First-principles data

With LAK on r2SCAN geometries, we obtain for GaAs (F-43m) with Mn on 3.12% of the Ga sites (6.9×10²⁰ cm⁻³) (periodic array of neutral dopants, at the undoped r2SCAN lattice, site symmetry -43m, no spin-orbit coupling) (remark: the same calculation in HSE06 missed its lab check) a calculated change in the band gap on doping (between the host-like band edges) of -0.040 eV.
Calculations on GaSb (F-43m) at a substitutional Ge doping level of 2.7×10²⁰ cm⁻³ (Sb-site dopant fraction x = 1.56%) (periodic array of neutral dopants, at the undoped r2SCAN+rVV10 lattice, no spin-orbit coupling) with TASK on r2SCAN geometries (remark: the same calculation in HSE06 missed its lab check) yield a calculated change in the band gap on doping (between the host-like band edges) of -0.028 eV.
Calculations on 2H-MoTe₂ (P63/mmc) substitutionally doped with bromine to 2.6×10²⁰ cm⁻³ (1% of the tellurium sites) (bulk layered crystal, periodic array of neutral dopants, at the undoped r2SCAN+rVV10 lattice, site symmetry m, no spin-orbit coupling) with r2SCAN on r2SCAN+rVV10 geometries (remark: not checked against measurements; another form is close in energy, and other methods may prefer it; other states lie between the host-like edges) yield a calculated change in the band gap on doping (between the host-like band edges) of 0.006 eV.
Calculations on Zn₂SnO₄ (P₄₁₂₂) doped with 3.1×10^21 cm^-3 Sb on Sn sites (25% substitution) (periodic array of neutral dopants, at the undoped r2SCAN lattice, no spin-orbit coupling) with HSE06 on r2SCAN geometries (remark: this method missed its lab check) yield a calculated change in the band gap on doping (between the host-like band edges) of -0.485 eV.